DFT results

[PET-OMat-S (machine-learned potential)] GeSnS2Se2, two-dimensional crystal: lowest Γ-point phonon frequency excluding acoustic modes (imaginary reported as negative) = 70.00 cm^-1
[PET-OMat-S (machine-learned potential)] Ta2ZnPb in Pmmm: lowest Γ-point phonon frequency excluding acoustic modes (imaginary reported as negative) = -53.43 cm^-1